Computed values

HSE06 ΔSCF on r²SCAN geometries run on a-InGaZnO (In:Ga:Zn = 1:4:1), Ga atom (with a share of the trapped electrons; neighbours O at 1.86, 1.89 and 1.97 Å; nearest metal In at 2.77 Å; 1.41 Å from the defect) at an O vacancy holding one H (charge -1; as H on metal; the missing O was bonded to 1 In and 2 Ga; nearest metals Ga at 1.4 Å, In at 1.9 Å, Ga at 2.1 Å, In at 3.4 Å and Ga at 3.5 Å) (remark: not checked against measurements; a learned potential made the glass; metals trap two of the electrons, and in HSE06 such forms are almost never as stable as charge +1; without the cell's charged background, about 0.2 eV higher per unit of positive charge) finished: core-level Ga 2p binding-energy shift (relative to its element's mean in the defect-free film) = -0.81 eV